Simulation summary

Compound, System, Functional, Remark, Result
P-on-Si substitution at the tetragonal-MoSi2(110)/TiN(001) coincidence interface, "solute coverage 1 atom per 1.06 nm², 6:12 coincidence cell, 1.7° rotation, TiN strained 2.7% and -3.8%", r²SCAN, "not checked against measurements; an idealized interface, with no sites tried inside the TiN", "free surface segregation energy, bulk MoSi2 substitutional site → MoSi2 fracture surface (negative when surface-bound) -0.39 eV"
C atom replacing Si at the coincident-lattice interface between tetragonal MoSi2(110) and the Si-terminated (111) face of 3C-SiC, "solute coverage 1 atom per 0.71 nm², 4:9 coincidence cell, 0.1° rotation, SiC strained -2% and -2.3%", r²SCAN, "not checked against measurements; an idealized interface, with no sites tried inside the SiC; a lower, rearranged form isn't counted; includes a transfer of charge that parted faces wouldn't have", "ΔE_seg (substitutional site in bulk MoSi2 → SiC fracture surface, < 0 if bound) -2.37 eV"
Cl substituting for Mo at the coincidence interface of tetragonal MoSi2(110) with N-terminated WC-type TaN(0001), "solute coverage 1 atom per 0.71 nm², 4:9 coincidence cell, 0.1° rotation, TaN strained 2.8% and 2.5%", r²SCAN, "not checked against measurements; an idealized interface, with no sites tried inside the TaN; may depend strongly on the coverage; the fracture surfaces are metastable; the host has moments that may be an artifact", "free surface segregation energy, bulk MoSi2 substitutional site → MoSi2 fracture surface (negative when surface-bound) -9.21 eV"
Si substitutional for Mo at the C11b MoSi2 (211) twin boundary, Γ = 1/0.85 nm⁻² (antisite atoms), r²SCAN, not checked against measurements, "E_seg^FS, antisite from bulk MoSi2 to its most stable site on either fracture surface (negative = binding) -4.54 eV"